First-principles data

ClHgTl, thin film exposing the (100) face, thickness t ≈ 9 Å (ordered-cell indices), F substitution at the outermost Cl sites; SCAN+rVV10; EA: 3.54 eV
Cd3HgS3Se (space group Cm), (010) surface, 4.2 Å film; r²SCAN+D4; EA: 3.77 eV
PSi (space group #166), freestanding sheet, layer count 1; rVV10; EA: 4.20 eV
AgFRaS(100) surface (space group #129), film thickness 8.6 Å; TASK; EA: 1.11 eV
trigonal BiF₃(0001) surface, film thickness 7.2 Å; PBEsol+D3; EA: 3.64 eV
ordered In₀.₂Ga₀.₈As₀.₂Sb₀.₈(100) surface (space group #44), film thickness 6.5 Å; DFT-PBEsol; EA: 4.66 eV
SrBiO2Cl (space group P21/m), (010) surface, 8.4 Å film; DFT (r2SCAN); EA: 2.04 eV
K3Cl2I (space group P-3m1), (11-20) surface, 4.6 Å film; DFT (LDA); EA: 1.93 eV
RbNaSe (space group P4/nmm), (100) surface, 12.0 Å film; LAK; EA: 1.86 eV
AsBiSe(110) surface (space group #62), film thickness 8.7 Å; DFT (r2SCAN); EA: 3.76 eV
BrCaO, freestanding sheet; AM05; EA: 4.37 eV
LiInI4O12, Ti substituting for I (site 2 of 2) in a sheet, 1 in 8; r²SCAN+D3(BJ)-ATM (remark: doubtful); EA: 5.50 eV
CdF₂(110) surface (space group #136), film thickness 7.2 Å; HSEsol+SOC; EA: 4.98 eV; vs observed: CdF2 (fluorite, Fm-3m): electron affinity 4 eV (single crystal, photoemission yield)
AuLa₃S₆(110) surface (space group #2), film thickness 7.1 Å; DFT-PBEsol; EA: 4.40 eV
O₂Ta(001) surface (space group #14), film thickness 5.1 Å; hybrid DFT (HSE06); EA: 3.65 eV
HRbS(010) surface (space group #11), film thickness 15.1 Å; HSE12s; EA: 1.44 eV